Crystal, Space group, Functional, Remark, Formation energy referenced to the I4/mmm phases of Ca4PS2Cl and Zn4PS2Cl [meV/atom]
ZnCa3PS2Cl, "Immm, No. 71", SevenNet-0 (machine-learned potential), doubtful: the cell and its end members may not have kept one structure, 12.76